{"compound": "aluminum nitride", "space_group": "P6_3mc, no. 186", "system": "ordered alloy with B substituting for 1 of 2 Al atoms, wurtzite structure, neutral AlBN2 supercell, space group Cm, B occupying complete (0001) planes", "method": "r2SCAN", "remark": "B has broken a bond, so the cell is no longer wurtzite; good to about 1 Å³", "volume difference from the pure host crystal per boron atom [Å3]": -5.7}